Compound & Symmetry & System & Method & Calculated bandgap energy [eV] \\
\hline
Ti$_{2}$CSb & P6$_{3}$/mmc, hexagonal & (11$\bar{2}$0) face, 8.0 Å film & GGA-PBEsol & 0.00 \\
Pt$_{7}$Ni$_{2}$ & - & (11$\bar{2}$0)-oriented slab, about 7 Å thick ({211} on the underlying cubic axes), with Pd for the outermost Pt & HSE06 hybrid DFT & 0.00 \\